crystal; system; method; remark; a-axis soft-mode frequency [cm⁻¹]; soft-mode frequency along the b axis [cm⁻¹]; c-axis soft-mode frequency [cm⁻¹]; a-axis soft-mode contribution normalized to the a-axis ionic dielectric constant; relative weight of the soft mode in the phonon part of the permittivity (E ∥ b); c-axis soft-mode contribution normalized to the c-axis ionic dielectric constant
anatase TiO2 co-doped with 4 Sc and 4 Ta on Ti sites per 8 formula units; energetically most favorable arrangement found, stress-free (P2/c), referred to the ideal anatase cell with a ≤ b; PBEsol; the same calculation in r2SCAN+rVV10 missed its lab check; 272; 272; 343; 0.20; 0.20; 0.12
TiO2 (anatase, 16 f.u.) with 2 of the Ti sites occupied by Sc and 1 of the O sites vacant; lowest-energy config. found, stress = 0, SG Pm, ideal anatase axes a ≤ b; r2SCAN+rVV10; this method missed its lab check; 251; 85; 319; 0.12; 0.14; 0.18
rutile TiO2 with 2 La for Ti and 1 O vacancy in 8 formula units; lowest arrangement found, (001) film at 0% biaxial strain, space group P1, the ideal rutile cell's axes a ≤ b; r2SCAN+rVV10; "this method missed its lab check; the rutile cell is partly reconstructed; r2SCAN+rVV10 missed a lab check of how strain shifts anatase's soft mode; undoped rutile TiO2 comes out much too soft"; 182; 315; 412; 0.14; 0.11; 0.09
perovskite cell of 4 SrTiO3 units with co-substitution of 1 Sr by La and 1 Ti by Al; configuration: lowest energy found, film orientation: (001), biaxial strain: -1%, space group: P2, axes: pseudocubic with a ≤ b; LDA; "the same calculation in r2SCAN+rVV10 missed its lab check; for one orientation of the dopants; r2SCAN+rVV10 missed a lab check of how strain shifts anatase's soft mode; omits the quantum motion that keeps real SrTiO3 non-polar"; 98; 58; 168; 0.13; 0.15; 0.60
anatase TiO2 co-doped with 4 Al and 4 Sb on Ti sites per 8 formula units; energetically most favorable arrangement found, stress-free (P2/c), referred to the ideal anatase cell with a ≤ b; PBEsol; the same calculation in r2SCAN+rVV10 missed its lab check; 303; 303; 237; 0.18; 0.18; 0.11
perovskite TbScO3; stress-free, space group Pnma, pseudocubic axes a ≤ b ≤ c; r2SCAN+rVV10; this method missed its lab check; 172; 172; 123; 0.27; 0.27; 0.64
Ruddlesden-Popper Sr2TiO4 with 1 Sn for Ti in 4 formula units; stress-free, space group P4/m, the ideal Ruddlesden-Popper cell's axes a ≤ b; PBEsol; the same calculation in r2SCAN+rVV10 missed its lab check; 62; 62; 208; 0.30; 0.30; 0.26
perovskite cell of 8 SrHfO3 units with co-substitution of 1 Hf by Al and 1 O by F; most stable configuration found, fully relaxed, P1 symmetry, pseudocubic a ≤ b ≤ c; r2SCAN+rVV10; this method missed its lab check; 81; 209; 81; 0.07; 0.09; 0.10
rutile TiO2 with 1 Ti replaced by Ge in a supercell of 8 formula units; 0% biaxially strained (001) layer, C2/m symmetry, axes in the ideal rutile setting, a ≤ b; PBEsol; "the same calculation in r2SCAN+rVV10 missed its lab check; r2SCAN+rVV10 missed a lab check of how strain shifts anatase's soft mode; undoped rutile TiO2 comes out much too soft"; 67; 67; 96; 0.34; 0.34; 0.57
perovskite cell of 8 SrTiO3 units with 4 of its strontium atoms replaced by calcium; single SQS, (110) film under +2% biaxial strain, space group P1, pseudocubic axes a ≤ b; LDA; "the same calculation in r2SCAN+rVV10 missed its lab check; the perovskite cell's tilts and polarity may come from its cation order; for one orientation of the dopants; the cell is polar, so this may be a frozen ferroelectric's response; r2SCAN+rVV10 missed a lab check of how strain shifts anatase's soft mode; omits the quantum motion that keeps real SrTiO3 non-polar"; 52; 79; 70; 0.39; 0.22; 0.54
rutile TiO2 with 1 Al for Ti and 1 interstitial H in 8 formula units; lowest arrangement found, (101) film clamped to the lattice of MoO2, space group P1, the ideal rutile cell's axes; PBEsol; "the same calculation in r2SCAN+rVV10 missed its lab check; for one orientation of the dopants; the cell is polar, so this may be a frozen ferroelectric's response; r2SCAN+rVV10 missed a lab check of how strain shifts anatase's soft mode; undoped rutile TiO2 comes out much too soft"; 63; 63; 63; 0.28; 0.26; 0.13
perovskite cell of 4 SrTiO3 units with co-substitution of 1 Sr by Na and 1 O by F; most favorable arrangement found, cell and ions relaxed, space group Cm (No. 8), referred to pseudo-cubic axes a ≤ b ≤ c; PBEsol; "the same calculation in r2SCAN+rVV10 missed its lab check; the cell is polar, so this may be a frozen ferroelectric's response; its symmetry isn't settled; omits the quantum motion that keeps real SrTiO3 non-polar"; 25; 49; 226; 0.19; 0.87; 0.36
perovskite cell of 8 CaTiO3 units with 6 of its titanium atoms replaced by hafnium; single SQS, zero stress, space group P1, pseudocubic axes with a ≤ b ≤ c; PBEsol; "the same calculation in r2SCAN+rVV10 missed its lab check; the cell is polar, so this may be a frozen ferroelectric's response"; 87; 180; 192; 0.29; 0.11; 0.07
perovskite CaTiO3 with 1 Mg for Ca in 8 formula units; stress-free, space group Pm, pseudocubic axes a ≤ b ≤ c; r2SCAN+rVV10; "this method missed its lab check; the cell is polar, so this may be a frozen ferroelectric's response"; 97; 79; 141; 0.24; 0.54; 0.25
perovskite cell of 8 SrTiO3 units with 1 of its strontium atoms replaced by barium; sp. gr. R3m, zero applied stress, pseudo-cubic basis with c ≥ b ≥ a; r2SCAN+rVV10; "this method missed its lab check; functionals disagree on how polar it is; the cell is polar, so this may be a frozen ferroelectric's response; omits the quantum motion that keeps real SrTiO3 non-polar"; 77; 77; 77; 0.78; 0.78; 0.78
perovskite cell of 4 SrTiO3 units with 3 of its strontium atoms replaced by barium; lowest arrangement found, (001) film at -2% biaxial strain, space group P4mm, pseudocubic axes a ≤ b; PBEsol; "the same calculation in r2SCAN+rVV10 missed its lab check; for one orientation of the dopants; the cell is polar, so this may be a frozen ferroelectric's response; r2SCAN+rVV10 missed a lab check of how strain shifts anatase's soft mode; omits the quantum motion that keeps real SrTiO3 non-polar"; 114; 114; 163; 0.17; 0.17; 0.37
TiO2 (rutile); +1% biaxially strained (001) layer, P42/mnm symmetry, axes in the ideal rutile setting, a ≤ b; LDA; "the same calculation in r2SCAN+rVV10 missed its lab check; r2SCAN+rVV10 missed a lab check of how strain shifts anatase's soft mode; undoped rutile TiO2 comes out much too soft"; 104; 104; 99; 0.99; 0.99; 1
perovskite SrTiO3 with 1 In for Ti and 1 interstitial H in 4 formula units; lowest arrangement found, stress-free, space group P1, pseudocubic axes a ≤ b ≤ c; LDA; "the same calculation in r2SCAN+rVV10 missed its lab check; the cell is polar, so this may be a frozen ferroelectric's response; omits the quantum motion that keeps real SrTiO3 non-polar"; 100; 88; 271; 0.16; 0.26; 0.46
rutile TiO2/HfO2 (100) superlattice; cation planes per layer: 3/1, stress: 0, space group: P2, axes: ideal rutile; r2SCAN+rVV10; "this method missed its lab check; the cell is polar, so this may be a frozen ferroelectric's response; undoped rutile TiO2 comes out much too soft"; 165; 165; 93; 0.32; 0.36; 0.28
rutile cell of 8 TiO2 formula units with substitution of 1 Sc for Ti and 1 Cl for O; stress-free Cm structure, most stable atomic arrangement found, ideal rutile cell setting (a ≤ b); r2SCAN+rVV10; "this method missed its lab check; the cell is polar, so this may be a frozen ferroelectric's response; undoped rutile TiO2 comes out much too soft"; 50; 50; 138; 0.45; 0.36; 0.21
perovskite-phase SrHfO3 with 1 yttrium and 1 niobium co-substituted for hafnium in every 8 formula units; lowest-energy config. found, stress = 0, SG P-1, pseudocubic a ≤ b ≤ c; LDA; the same calculation in r2SCAN+rVV10 missed its lab check; 89; 87; 147; 0.14; 0.15; 0.13
rutile TiO2; (111) film clamped to the lattice of RhO2, space group C2/m, the ideal rutile cell's axes a ≤ b; PBEsol; "the same calculation in r2SCAN+rVV10 missed its lab check; its symmetry isn't settled; r2SCAN+rVV10 missed a lab check of how strain shifts anatase's soft mode; undoped rutile TiO2 comes out much too soft"; 83; 83; 9; 0.41; 0.41; 0.18
TiO2 (rutile); (001) film of I-4 symmetry, in-plane lattice interpolated 25% of the way from unstrained to WO2, rutile prototype axes a ≤ b; PBEsol; "the same calculation in r2SCAN+rVV10 missed its lab check; r2SCAN+rVV10 missed a lab check of how strain shifts anatase's soft mode; undoped rutile TiO2 comes out much too soft"; 106; 106; 102; 0.39; 0.39; 0.20
layered Ruddlesden-Popper perovskite Ba2ZrO4; I4/mmm symmetry, relaxed to zero stress, a ≤ b along the ideal RP parent axes; r2SCAN+rVV10; "this method missed its lab check; functionals give different space groups"; 107; 107; 160; 0.68; 0.68; 0.44
anatase TiO2 with 4 Ga for Ti and 4 Ta for Ti in 8 formula units; lowest arrangement found, stress-free, space group P2/c, the ideal anatase cell's axes a ≤ b; PBEsol; the same calculation in r2SCAN+rVV10 missed its lab check; 241; 241; 286; 0.11; 0.11; 0.11
rutile-structured TiO2 with Ti-site co-substitution of 4 In and 4 Ta per 8-f.u. supercell; most stable configuration found, fully relaxed, P-421m symmetry, ideal rutile axes, a ≤ b; r2SCAN+rVV10; "this method missed its lab check; undoped rutile TiO2 comes out much too soft"; 194; 194; 247; 0.74; 0.74; 0.11
layered Ruddlesden-Popper perovskite Sr3Ti2O7; (001) film, +0.5% epitaxial strain, I4/mmm phase, ideal RP cell axes, a ≤ b; PBEsol; "the same calculation in r2SCAN+rVV10 missed its lab check; r2SCAN+rVV10 missed a lab check of how strain shifts anatase's soft mode"; 61; 61; 191; 0.49; 0.49; 0.32
Pb-substituted rutile TiO2 (16-f.u. supercell, 1 Pb_Ti, 1 oxygen vacancy); stress-free Cm structure, most stable atomic arrangement found, ideal rutile cell setting (a ≤ b); LDA; "the same calculation in r2SCAN+rVV10 missed its lab check; the rutile cell is partly reconstructed; the rutile cell can't hold a distortion that may lower it; the cell is polar, so this may be a frozen ferroelectric's response; undoped rutile TiO2 comes out much too soft"; 165; 165; 62; 0.31; 0.31; 0.46
rutile TiO2 with 1 Al_Ti and 1 H_i per 8-f.u. cell; lowest-energy configuration found, (110) film epitaxially strained to SnO2, space group P1, axes of the ideal rutile cell with a ≤ b; r2SCAN+rVV10; "this method missed its lab check; the cell is polar, so this may be a frozen ferroelectric's response; r2SCAN+rVV10 missed a lab check of how strain shifts anatase's soft mode; undoped rutile TiO2 comes out much too soft"; 81; 62; 81; 0.18; 0.14; 0.18
TiO2 (rutile); (001) film of P42/mnm symmetry, in-plane lattice interpolated 25% of the way from unstrained to RuO2, rutile prototype axes a ≤ b; LDA; "the same calculation in r2SCAN+rVV10 missed its lab check; r2SCAN+rVV10 missed a lab check of how strain shifts anatase's soft mode; undoped rutile TiO2 comes out much too soft"; 140; 140; 136; 0.96; 0.96; 1
TiO2 (anatase, 16 f.u.) with 2 of the Ti sites occupied by Nd and 1 of the O sites vacant; lowest-energy configuration found, zero stress, space group P1, axes of the ideal anatase cell with a ≤ b; r2SCAN+rVV10; "this method missed its lab check; the cell is polar, so this may be a frozen ferroelectric's response"; 264; 137; 336; 0.12; 0.14; 0.08
layered Ruddlesden-Popper perovskite Sr3Ti2O7; (001) film clamped to the lattice of SrVO3, space group Ccce, the ideal Ruddlesden-Popper cell's axes a ≤ b; LDA; "the same calculation in r2SCAN+rVV10 missed its lab check; r2SCAN+rVV10 missed a lab check of how strain shifts anatase's soft mode"; 125; 125; 213; 0.10; 0.10; 0.35